Calculated properties

Crystal, Case, Method, Remark, Calculated mean energy of the minority-spin In p level in the gap (above the valence band edge) [eV], Calculated bottom of the minority-spin In p level in the gap (above the valence band edge) [eV], Calculated top of the minority-spin In p level in the gap (above the valence band edge) [eV], Filling of the minority-spin In p level in the gap [%], Share on In of the minority-spin In p level in the gap [%]
"zinc-blende SiC (3C, F-43m) with 3.12% In substitution on the C sublattice (1.5×10²¹ dopants/cm³)", "non-SOC calculation, ordered array of neutral impurities, host at its undoped r2SCAN lattice constants", r2SCAN meta-GGA, not checked against measurements, 1.78, 1.41, 2.08, 66, 31
"4H-SiC:In (P63mc, [In] = 3.0×10²¹ cm⁻³, 6.25% of C sites)", "charge-neutral periodic doping, hexagonal site bonded to 4 silicon atoms, cell fixed to the undoped r2SCAN lattice, dopant site symmetry 3m, no spin-orbit interaction", LAK on r2SCAN geometries, "not checked against measurements; another form is close in energy, and other methods may prefer it", 2.14, 1.46, 2.81, 77, 33